Calculated properties

monoclinic Ge4As2BrI in Cm by GGA-PBE (remark: doubtful) -> DOS near E_F (about ±0.2 eV) 0.037 states/eV per atom
tetragonal PbBi in P4/mmm by LDA -> DOS near E_F (about ±0.2 eV) 0.530 states/eV per atom, Fermi-surface average of v_F 10.94 10⁵ m/s
monoclinic RuFe6 in C2/m by r²SCAN -> DOS near E_F (about ±0.2 eV) 0.674 states/eV per atom, spin polarization around the Fermi energy -2.05 %, largest single-site spin moment (m_max) 2.691 Bohr magnetons
tetragonal Fe6PtCu in P4/mmm, cell parameters taken from Fe6PtAu by vdW-DF-cx -> DOS near E_F (about ±0.2 eV) 1.069 states/eV per atom, spin polarization around the Fermi energy -65.35 %, largest single-site spin moment (m_max) 2.710 Bohr magnetons
HfTaCN in P3m1 by r²SCAN -> DOS near E_F (about ±0.2 eV) 0.618 states/eV per atom, Fermi-surface average of v_F 3.279 10⁵ m/s
cubic ScN in Fm-3m, cell parameters taken from NbN by vdW-DF-cx -> DOS near E_F (about ±0.2 eV) 0.031 states/eV per atom
hexagonal WVS4 in P-6m2, +3% (10-10) biaxial strain by LDA -> DOS near E_F (about ±0.2 eV) 0.506 states/eV per atom, spin polarization around the Fermi energy -7.50 %, largest single-site spin moment (m_max) 0.155 Bohr magnetons
cubic CdNi3O4 in Pm-3m, +1% uniaxial deformation along [111] by LDA -> DOS near E_F (about ±0.2 eV) 0.836 states/eV per atom